{"formula": "ordered Hf0.5Zr0.5O2", "sg": "Pc, No. 7", "case": "point defect W_Hf, polar orthorhombic phase, Hf and Zr in alternate (001) planes, charge 0, spin 1, about C1 symmetry, nucleus: Hf with 7 O at 2.05 to 2.25 Å, 3.53 Å from the atom with the most spin", "xc": "DD-PBE0 on HSE06 geometries", "spin density integrated over the atom's Voronoi cell [electrons]": 0.003}